At the r²SCAN level, CaCuAl3 in I4mm shows a Ca-3d N(EF) per eV per Ca atom of 0.32, a Cu-3d N(EF) per eV per Cu atom of 0.074 and an Al-3p N(EF) per eV per Al atom of 0.36.
According to r²SCAN, Sr4InP in #123 has a Sr-4d N(EF) per eV per Sr atom of 0.35, an In-5s N(EF) per eV per In atom of 0.023, an In-5p N(EF) per eV per In atom of 1.06 and a P-3p N(EF) per eV per P atom of 0.051.
According to r²SCAN, HfFe3Zn9 in #12 has a Hf-5d N(EF) per eV per Hf atom of 0.74, a Fe-3d N(EF) per eV per Fe atom of 0.81 and a Zn-3d N(EF) per eV per Zn atom of 0.010.
At the r²SCAN level, CoRu7 in P-6m2 shows a Co-3d N(EF) per eV per Co atom of 1.04 and a Ru-4d N(EF) per eV per Ru atom of 0.91.
According to r²SCAN, Cu6AlGe in Pmm2 has a Cu-3d N(EF) per eV per Cu atom of 0.10, an Al-3p N(EF) per eV per Al atom of 0.44, a Ge-4s N(EF) per eV per Ge atom of 0.082 and a Ge-4p N(EF) per eV per Ge atom of 0.41.
At the r²SCAN level, Sc6Zn2Al in Immm shows a Sc-3d N(EF) per eV per Sc atom of 1.07, a Zn-3d N(EF) per eV per Zn atom of 0.019 and an Al-3p N(EF) per eV per Al atom of 0.21.
At the r²SCAN level, La4RuCu in #15 shows a La-5d N(EF) per eV per La atom of 1.12, a La-4f N(EF) per eV per La atom of 0.11, a Ru-4d N(EF) per eV per Ru atom of 0.26 and a Cu-3d N(EF) per eV per Cu atom of 0.11.
According to r²SCAN, Ca3Pd4 in #148 has a Ca-3d N(EF) per eV per Ca atom of 0.29 and a Pd-4d N(EF) per eV per Pd atom of 0.17.
At the r²SCAN level, UIr3B2 in P6/mmm shows a U-6d N(EF) per eV per U atom of 0.14, a U-5f N(EF) per eV per U atom of 1.09, an Ir-5d N(EF) per eV per Ir atom of 0.22 and a B-2p N(EF) per eV per B atom of 0.10.
At the r²SCAN level, Ba3Au4Al4 in #217 shows a Ba-5d N(EF) per eV per Ba atom of 1.63, an Au-5d N(EF) per eV per Au atom of 0.14 and an Al-3p N(EF) per eV per Al atom of 1.15.
According to r²SCAN, Ta3Nb4Mo2 in #12 has a Ta-5d N(EF) per eV per Ta atom of 0.88, a Nb-4d N(EF) per eV per Nb atom of 1.06 and a Mo-4d N(EF) per eV per Mo atom of 0.68.
At the r²SCAN level, K8Na3Tl13 in #166 shows a Tl-6s N(EF) per eV per Tl atom of 0.035 and a Tl-6p N(EF) per eV per Tl atom of 0.30.
According to r²SCAN, Tb2Fe17N3 in #166 has a Tb-5d N(EF) per eV per Tb atom of 0.32, a Fe-3d N(EF) per eV per Fe atom of 0.34 and a N-2p N(EF) per eV per N atom of 0.26.
At the r²SCAN level, Sc4Pt2In in #194 shows a Sc-3d N(EF) per eV per Sc atom of 0.71, a Pt-5d N(EF) per eV per Pt atom of 0.12, an In-5s N(EF) per eV per In atom of 0.027 and an In-5p N(EF) per eV per In atom of 0.46.
According to r²SCAN, V5Mo4Zn in #123 has a V-3d N(EF) per eV per V atom of 0.73, a Mo-4d N(EF) per eV per Mo atom of 0.46 and a Zn-3d N(EF) per eV per Zn atom of 0.021.
At the r²SCAN level, Mg6NiPd5 in #65 shows a Ni-3d N(EF) per eV per Ni atom of 0.53 and a Pd-4d N(EF) per eV per Pd atom of 0.15.
At the r²SCAN level, Rh4ZnAl3 in #139 shows a Rh-4d N(EF) per eV per Rh atom of 0.24, a Zn-3d N(EF) per eV per Zn atom of 0.009 and an Al-3p N(EF) per eV per Al atom of 0.088.
According to r²SCAN, Ni8PdPt6 in C2/m has a Ni-3d N(EF) per eV per Ni atom of 1.07, a Pd-4d N(EF) per eV per Pd atom of 0.53 and a Pt-5d N(EF) per eV per Pt atom of 0.53.
At the r²SCAN level, Zr2Cu2Si2AsP in #99 shows a Zr-4d N(EF) per eV per Zr atom of 0.27, a Cu-3d N(EF) per eV per Cu atom of 0.038, a Si-3p N(EF) per eV per Si atom of 0.12, an As-4s N(EF) per eV per As atom of 0.003, an As-4p N(EF) per eV per As atom of 0.090 and a P-3p N(EF) per eV per P atom of 0.097.
At the r²SCAN level, Na2AcOsO6 in #14 shows an Ac-6d N(EF) per eV per Ac atom of 0.13, an Ac-5f N(EF) per eV per Ac atom of 0.061, an Os-5d N(EF) per eV per Os atom of 1.43 and an O-2p N(EF) per eV per O atom of 0.25.
At the r²SCAN+rVV10 level, Cu2Sb in #12 shows a Cu-3d N(EF) per eV per Cu atom of 0.10, a Sb-5s N(EF) per eV per Sb atom of 0.048 and a Sb-5p N(EF) per eV per Sb atom of 0.49.
According to r²SCAN, Nb4CP2 in P-62m has a Nb-4d N(EF) per eV per Nb atom of 0.75, a C-2p N(EF) per eV per C atom of 0.13 and a P-3p N(EF) per eV per P atom of 0.11.
According to r²SCAN, HfTa3C4 in Pm-3m has a Hf-5d N(EF) per eV per Hf atom of 0.24, a Ta-5d N(EF) per eV per Ta atom of 0.43 and a C-2p N(EF) per eV per C atom of 0.14.
According to r²SCAN, Co4Ni15Ge in #123 has a Co-3d N(EF) per eV per Co atom of 1.72, a Ni-3d N(EF) per eV per Ni atom of 0.77, a Ge-4s N(EF) per eV per Ge atom of 0.035 and a Ge-4p N(EF) per eV per Ge atom of 0.18.